Computed values

Calculations on hexagonal CoFe(11$\bar{2}$0) surface (P$\bar{6}$m2) (8.7-Å-thick slab) with r²SCAN yield a net spin moment of 2.42 μ_B/atom.